Calculated properties

Formula & Symmetry & Case & Functional & Remark & Result \\
\hline
eta-Hf₃N₂ & - & (112̄0) slab, 8.0-Å-thick slab & rev-vdW-DF2 & - & electronic density of states near the Fermi level (within about 0.2 eV) 0.601 states/eV per atom \\
ZrSnTe4 & - & sheet & LDA & - & unit-cell edge length a 3.871 Å; cell length b 7.070 Å; average nearest-neighbor distance 2.869 Å; distance between the outermost atomic planes 3.552 Å; mean bond length at the Zr site for 6-fold coordination 2.860 Å \\
ReThB₄ & Cmmm, No. 65 & (010) slab, 14.3-Å-thick slab & PBEsol & - & calculated energy band gap 0.00 eV \\
AuLiI₄ & P2₁/c, No. 14 & V_{I}⁰ (2-fold site), calculated in a cell of 24 atoms & PBE+D4 & - & total spin magnetic moment of the cell 1 μB; highest spin moment of any atom 0.344 μB \\
1T-HfSe₂ & - & two-dimensional structure, 2L & MS2 & - & ionisation energy 5.70 eV \\
AlTiO₃ & R3̄, No. 148 & Pb_{Ti}, sublattice concentration 1/8 & PBE & - & electronic density of states near the Fermi level (within about 0.4 eV) 0.260 states/eV per atom; electron spin polarization in an energy window around E_F 78.81 %; total spin magnetic moment of the cell 6 μB; highest spin moment of any atom 0.605 μB \\
Al5P3As2 & R3m & - & rSCAN & - & conduction-band effective mass 0.33 mₑ \\
tetragonal Pt₂Si & - & (100) slab, 11.8-Å-thick slab & PBE & doubtful: it includes the strain energy of another functional's geometry & surface formation energy 1.45 J/m^2 \\
ZnSiN2 & P3m1 & under +3.6% of biaxial strain in the (0001) plane (on the ordered crystal's own axes) & PBEsol & - & unit-cell edge length a 3.153 Å; c lattice constant 5.126 Å \\
Ru₃NiSi₈ & Pm3̄m, No. 221 & - & PET-OMat-S (machine-learned potential) & - & bulk modulus B_0 160 GPa \\
In₂SeS & Cm, No. 8 & two-dimensional structure, layer number N = 1 & PBE+D3(BJ) & - & calculated energy band gap 1.78 eV \\
L11 AgPt & - & - & PBE & - & electronic density of states near the Fermi level (within about 0.2 eV) 0.397 states/eV per atom; average electron speed at the Fermi level 8.473 10⁵ m/s \\
GaIn₃P₄ & Cm, No. 8 & (010) slab, 8.1-Å-thick slab & HSE06@PBE & - & CBM depth below vacuum 3.54 eV \\
Zr₂Se₃S & Cm, No. 8 & two-dimensional structure, 2L & PBE0@PBE & - & CBM depth below vacuum 4.59 eV \\
NbP & I4₁md, No. 109 & (110) slab, 7.0-Å-thick slab & LDA & - & E_vac − E_F 4.22 eV \\
V3As2Se3 & P-62m & Si substituting for As, 1 in 6 & MACE-MPA-0 (machine-learned potential) & not the ground state; doubtful: it relaxed to a cell whose proportions differ from the given one's by over 8% & substitution energy E_sub 0.00 eV \\